adsorbed CHC(C)NH₂ on Co/Si-terminated CoSi₂(110)
functional: RPBE//rev-vdW-DF2
remark: the same calculation in rev-vdW-DF2 missed its lab check
formation energy relative to CH₄(g), NH₃(g) and H₂(g): 5.07 eV

amorphous Ga2O3, Ga atom (bonded to 4 O at 1.80 to 1.92 Å), defect-free, quenched sample 5
functional: r2SCAN with semicore states
remark: such values missed their lab check; a learned potential made the glass
⁷¹Ga quadrupolar coupling constant C_Q: 29.8 MHz

cobalt (Co) (space group P6₃/mmc), in biaxial tension in (10-10), equal strains in the plane, free along its normal
functional: RPBE
mean in-plane Cauchy stress at a biaxial strain of 0.8%: 2.67 GPa
mean in-plane Cauchy stress at a biaxial strain of 2%: 6.22 GPa
mean in-plane Cauchy stress at a biaxial strain of 4%: 11.3 GPa
mean in-plane Cauchy stress at a biaxial strain of 6%: 15.2 GPa

platinum dialuminide (PtAl₂) (space group Fm3̄m), zirconium diffusion via vacancies, on Al's site, paired with a vacancy of Al
functional: optB86b-vdW on r2SCAN geometries
remark: the same calculation in r2SCAN missed its lab check
diffusion activation energy at constant vacancy concentration: 0.76 eV

α-cristobalite SiO2(101) with 4.9 single silanols per nm², band of the antisymmetric deformation of CH3 bonded to Si (6 modes per cell) at the reacting site before the step O-SiMe3* + ZnEt2 → O-ZnEt* + SiMe3Et (earlier: SiMe3(NMe2) binds at O-H and loses NMe2 as HNMe2), 1.6 nm² cell
functional: rev-vdW-DF2
remark: such values missed their lab check in r2SCAN+rVV10
intensity-weighted centroid of the harmonic frequencies: 1414 cm-1

In-site-doped InSb (F-43m) with 9.0×10²⁰ Be atoms per cm³ (6.25% of that sublattice), periodic array of neutral dopants, at the undoped r2SCAN+rVV10 lattice, no spin-orbit coupling
functional: r2SCAN meta-GGA
remark: not checked against measurements
ratio of free-hole concentration to dopant concentration: 1

amorphous phase of La₂Si₂O₇, reaction Si-O + H2S → Si-SH + H-O of one molecule with one Si-O bond, at one 1.65 Å bond picked for a low transition state, with the attacked Si bonded to 4 O, and the leaving O to 1 Si and 2 La at angles of 96° and 108° to the bond, in the product
functional: r2SCAN+rVV10
remark: a learned potential made the glass; other bonds change too; the molecule falls apart with no barrier; the attacked bond doesn't fully break
distance between the attacked Si and the leaving O: 1.70 Å
distance of the molecule's sulfur atom from the attacked silicon atom: 2.46 Å
internuclear distance r from the transferred H to the S of the attacking molecule: 2.58 Å
d(O_leaving–H_transferred): 1.02 Å

zinc-blende gallium(III) arsenide (space group F4̄3m), manganese replacing gallium (Mn(Ga)), charge 0, spin 2, about C3v symmetry, nucleus: As with 3 Ga at 2.43 to 2.44 Å and 1 Mn at 2.52 Å, 2.52 Å from the atom with the most spin
functional: HSE06 hybrid DFT
remark: rough, as it's sensitive to the k-mesh; the isotropic part lacks core polarization; in a test radical the isotropic part was over 25% off the all-electron value
isotropic hyperfine coupling to arsenic-75: 0.13 MHz
axial hyperfine interaction parameter b for ⁷⁵As (where A∥ = a + 2b): -13.4 MHz

O vacancy near the interface of SiO₂ on the polar faces of 4H-SiC, 1.2 Å into the amorphous SiO2 from interface 2, the C face, (000-1), of 4H-SiC against SiO2, total charge 0, reaction: Si-Si + H2O → Si-OH + H-Si
functional: r2SCAN meta-GGA
remark: one path at one site in one model; the top is that of the reactants' approach, before the bond breaks; the bond breaks after this top; not checked against measurements
forward reaction barrier: 0.06 eV
reverse reaction barrier: 2.36 eV

substitutional chlorine impurity (Cl_O) in amorphous In-Ga-Zn-O of composition In:Ga:Zn = 1:4:1, mean over sites
functional: HISS
remark: a learned potential made the glass; not checked against measurements; the sites that gave a value needn't be typical; some of the neutral vacancies are shallow in r2SCAN, and may ionise in a larger cell
Fermi level, counted upwards from the conduction band minimum, at which the ion takes two electrons and parts into a neutral O vacancy and a distant ion (charge +1): -0.03 eV

monoclinic hafnia (space group P2₁/c), defect pair of silicon replacing hafnium and scandium replacing hafnium (Si(Hf)–Sc(Hf)), charge -1, atom: Si with 4 O at 1.63 to 1.72 Å, part of the defect
functional: r2SCAN ΔSCF
remark: such values missed their lab check; the frozen core may make Si's shifts 10 to 20% too large
ΔEB(Si 2p) relative to Si_Hf (q = 0): -0.37 eV
initial-state component of the Si 2p XPS chemical shift, referenced to silicon substituting for hafnium in the 0 charge state: -0.38 eV
final-state component of the Si 2p CLS (vs. Si_Hf with q = 0): 0.01 eV

an O vacancy with 2 N in place of 2 O beside it near the interface of amorphous HfO2 on amorphous In2O3, 0.0 Å into the amorphous HfO2 from interface 1
functional: r2SCAN meta-GGA
remark: one site in one model; a metastable level in HSE06; involves a charge at which two N have bonded as N2 or its anion; the defect moves or rebonds away from this site; includes a wider rearrangement of the stack; an unsure charge correction; the same calculation in HSE06 missed its lab check
ε(+4/+3) − E_VBM, a-In₂O₃: 0.97 eV

gaseous Pt(cod)I2, cod: 1,5-cyclooctadiene
functional: ωB97X-D3(BJ)
total dipole moment: 8.47 D

CH₃I* → CH₃* + I* on the Al-terminated Ni₂Al₃(101̄1) surface
functional: rev-vdW-DF2
remark: this method missed its lab check
barrier height from the adsorbed reactant to the transition state: 0.32 eV
transition-state level on the energy profile, with the gas-phase reactant as zero: -0.35 eV

gas-phase ligand substitution of W(CH₃)₆ with SiH₃N(CH₃)₂, giving W(N(CH₃)₂)(CH₃)₅ and releasing SiH₃CH₃
functional: transition-state theory with Eckart tunneling on PBE0-D3(BJ)//ωB97X-D3(BJ)
remark: not checked against measurements
log10 k at 100 °C (high-pressure limit, k in cm³ molecule⁻¹ s⁻¹): -39.6
log10 k at 200 °C (high-pressure limit, k in cm³ molecule⁻¹ s⁻¹): -35.2
log10 k at 300 °C (high-pressure limit, k in cm³ molecule⁻¹ s⁻¹): -32.2
log10 k at 400 °C (high-pressure limit, k in cm³ molecule⁻¹ s⁻¹): -30.2

hexagonal La2O3 (space group P-3m1), N on O's site next to a vacancy of O, charge 0, spin 1/2, on the O site with 6 La at a mean 2.73 Å and the O site with 4 La at a mean 2.39 Å, about Cs symmetry, nucleus: La with 6 O at 2.30 to 2.71 Å, 3.91 Å from the atom with the most spin, mean of 2 alike
functional: PBEsol on HSE06 geometries
spin-up minus spin-down electron count in the atom's Voronoi cell: 0.129 electrons

Si dangling bond (backed by three O) with added Cl near the interface of SiO2 on Si0.5Ge0.5(001) strained to Si, 3.2 Å into the amorphous SiO2 from interface 2
functional: r2SCAN meta-GGA
remark: one site in one model; the site was built around H, so may be tight; a lower structure may be missing; not checked against measurements
energy gain on capture of a free Cl atom (positive if bound) without change of the charge state 0: 5.01 eV
energy released on binding a free Cl atom when EF lies at the top of the Si₀.₅Ge₀.₅ valence band: 5.01 eV
Cl removal energy referenced to the free atom at EF = (Ec + Ev)/2 of Si₀.₅Ge₀.₅ (positive if bound): 5.01 eV
Cl binding energy Eb (free-atom reference, positive if bound, EF at the Si₀.₅Ge₀.₅ CBM): 5.01 eV

ordered Hf₀.₅Zr₀.₅O₂ (space group Pc), defect pair of yttrium replacing zirconium and gallium replacing hafnium (Y(Zr)–Ga(Hf)), polar orthorhombic phase, Hf and Zr in alternate (001) planes, charge -1, spin 1/2, about C1 symmetry, nucleus: Y with 8 O at 2.13 to 3.05 Å, part of the defect, 2.42 Å from the atom with the most spin
functional: HSE06 hybrid DFT
remark: this charge is never the stable one
spin-up minus spin-down electron count in the atom's Voronoi cell: -0.003 electrons
p-orbital spin population in the atom's PAW sphere: -0.001 electrons
d contribution to the site's PAW-sphere spin magnetisation: -0.004 electrons

anatase (titania), defect pair of yttrium replacing titanium and nitrogen replacing oxygen (Y(Ti)–N(O)), charge +1, spin 1/2, about Cs symmetry, nucleus: Ti with 5 O at 1.79 to 2.03 Å and 1 N at 2.13 Å, 2.13 Å from the atom with the most spin
functional: r2SCAN on HSE06 geometries
remark: in a test radical the isotropic part was over 25% off the all-electron value
A_iso(⁴⁷Ti): 3.21 MHz
A_dip(⁴⁷Ti) (A∥ = A_iso + 2A_dip): 0.23 MHz

4H-silicon carbide (space group P6₃mc), defect pair of phosphorus replacing silicon and phosphorus replacing carbon (P(Si)–P(C)), 4H polytype, charge +1, spin 1/2, on the hexagonal site of C and the quasi-cubic site of Si, about Cs symmetry, nucleus: P with 3 C at 1.79 to 1.80 Å and 1 P at 2.20 Å, part of the defect and with the most spin
functional: r2SCAN on HSE06 geometries
remark: this charge is never the stable one; the isotropic part lacks core polarization
³¹P isotropic hyperfine interaction a_iso: 153 MHz
³¹P anisotropic hyperfine coupling constant b (A∥ = a + 2b): 90.2 MHz

OH⁻-mediated Si–N bond breaking in the Si(NH₂)₂(OH)-NHSiH₃ cluster model of silicon nitride in water, 4 further explicit waters, etchant at 1 mol/L, associative path
functional: LC-ωPBE-D3(BJ)/SMD//B3LYP-D4
remark: this method missed its lab check
complexation free energy at 25 °C (reactant complex minus separated reactants): -4.7 kJ mol⁻¹
Gibbs free energy change at 25 °C from the separated reactants to transition state 1 (Si-O bond-forming step): 53.6 kJ mol⁻¹
free-energy difference at 25 °C (first intermediate, an adduct, minus separated reactants): 24.6 kJ mol⁻¹
free energy of the hydrogen-transfer transition state TS2 with respect to the isolated reactants at 25 °C: 36.4 kJ mol⁻¹
free energy of intermediate 2 (an adduct) with respect to the isolated reactants at 25 °C: 3.9 kJ mol⁻¹
relative free energy ΔG of the adduct INT3 at 25 °C with the separated reactants as reference: 45.0 kJ mol⁻¹

2-QL In₂S₃ film (α-In₂Se₃ prototype) with AcBbA–BcCaB stacking and a tetrahedral–tetrahedral interface, at +4% biaxial strain, sites lettered from the bottom, anions in capitals
functional: rev-vdW-DF2
remark: not checked against measurements
interlayer separation measured between the facing planes of atoms: 2.864 Å
electrostatic potential offset between vacuum plateaus (top minus bottom): 58.4 mV
rigid-layer shear mode frequency: 17.1 cm-1
wavenumber of the rigid-layer breathing mode: 26.1 cm-1
atom-averaged electrostatic potential of the upper layer minus that of the lower layer: 57.5 mV

amorphous ternary oxide containing indium and zinc in a mole ratio of 2 to 1, H atom (neighbours Zn at 1.74 Å (which has 3 O), In at 2.04 Å (4 O); nearest O at 2.87 and 2.98 Å; H at 2.18 Å) at an O vacancy holding two H (charge +2; as one H on metal and a hydroxyl; the missing O was bonded to 1 In and 2 Zn; nearest metals Zn at 1.7 Å, In at 2.1 Å, Zn at 2.5 Å, In at 3.4 Å and In at 3.5 Å)
functional: LAK on r2SCAN geometries
remark: such values missed their lab check, which had only other elements; a learned potential made the glass
²H quadrupolar coupling constant (C_Q): 0.058 MHz
electric field gradient asymmetry parameter: 0.06

additional magnesium atom in the amorphous WO₃ matrix, charge +2, mean over cells
functional: r2SCAN+rVV10 on r2SCAN geometries
remark: not checked against measurements; a learned potential made the glass; a saddle is unconfirmed
overall barrier to travel 10 Å from the most stable position: 1.98 eV

reaction of Ru(OH)Cl₃ with H₂O to form Ru(OH)₂Cl₂ and HCl in the gas phase
functional: ωB97X-D3(BJ)
Ru-O bond length in the first product (bond formed by the reaction): 1.81 Å
Ru-O Mayer BO (bond formed, product 1): 1.07
Hirshfeld stockholder charge on the first product's ruthenium atom: 0.65 e
d(H–Cl) of the new bond in the second product: 1.28 Å
BO_Mayer(H–Cl) of the new bond in product 2: 0.99

surface reaction RhF₆* → RhF₅* + F* over MnP-structured RhSi(011), Si-terminated, axes b < a < c, with a preadsorbed Rh density of 20.2 per nm², 1.58 nm² cell
functional: harmonic transition-state theory on rev-vdW-DF2
remark: this method missed its lab check on clean surfaces' barriers; may be too fast, as any rise to the separated fragments isn't counted
log10 of the reactive uptake coefficient per gas-surface collision at T = 300 °C: 0.0

CF₂C(O)CC(CF₃)O* on Al/Cu-terminated θ-CuAl₂(101)
functional: rev-vdW-DF2
remark: this method missed its lab check
E_f (vs. H₂O(g), CH₄(g), HF(g), H₂(g)): 8.36 eV

SiH2(NEt2)2 adsorbed on hydroxylated wurtzite ZnO(0001), with 5.6 bridging OH per nm², coverage 0.69 per nm², intact
functional: r2SCAN+rVV10
remark: the slab has an unscreened polarization field; a bond of the surface opens
substrate deformation energy E_def,sub: 3.60 eV
deformation energy of the adsorbate: 4.86 eV
adsorbate-surface interaction energy relative to the deformed fragments: -10.50 eV
ΔEc,nl on adsorption (nonlocal dispersion term): -0.97 eV

gaseous TiCl3(OAc), name: (acetato)trichlorotitanium
functional: G0W0@ωB97X-D3(BJ)//ωB97X-D3(BJ)
remark: not checked against measurements
ionization energy of occupied level 19, counted from the highest, degenerate levels grouped: 31.3 eV
ionization energy of occupied level 20, counted from the highest, degenerate levels grouped: 34.6 eV

pristine (1̄11) facet of m-ZrO₂, surface Zr atom (bonded to 6 O, and to O of the adsorbate; 1.1 Å below the adsorbate-free surface's top heavy atom) beside intact adsorbed N2O, coverage 0.75 per nm²
functional: PBEsol ΔSCF on r2SCAN+rVV10 geometries
remark: its lab check passed, but had no case like this; its calibration, in a metal, may not carry over; less sure for a transition metal in a compound
binding energy Eb of the zirconium 3d5/2 level with respect to the vacuum level of the surface without adsorbates (calibrated to one measured line): 186.63 eV

Si dangling bond back-bonded to three Si atoms near the HfSiO₄/Si(001) interface, 0.5 Å into the Si from interface 2, the lower (001) face of Si against HfSiO4, total charge 0, reaction: Si-H + H2O → Si-OH + H2
functional: r2SCAN+rVV10
remark: one path at one site in one model; not checked against measurements
energy of the initial state with respect to a lone neutral passivated site and a free H₂O molecule: -0.38 eV
transition state (TS) energy with the non-interacting neutral passivated defect and H₂O gas molecule as the reference: 0.93 eV
final-state energy relative to the isolated neutral passivated site and gas-phase H₂O: -0.79 eV

amorphous ternary oxide containing indium and zinc in a mole ratio of 1 to 3, In atom (with a share of the trapped electrons; neighbours O at 2.12, 2.17, 2.19 and 2.29 Å; nearest metal In at 2.88 Å; 2.2 Å from the defect) at an O vacancy holding one H (charge -1; as H on metal; the missing O was bonded to 2 In and 1 Zn; nearest metals Zn at 1.9 Å, In at 2.1 Å, In at 2.2 Å, Zn at 2.6 Å and Zn at 2.9 Å)
functional: r2SCAN ΔSCF
remark: not checked against measurements; a learned potential made the glass; it may ionize in a larger cell; metals trap two of the electrons, and in HSE06 such forms are almost never as stable as charge +1; without the cell's charged background, about 0.2 eV higher per unit of positive charge
In 3d XPS binding energy shift vs. the mean over In atoms in the defect-free film: -0.60 eV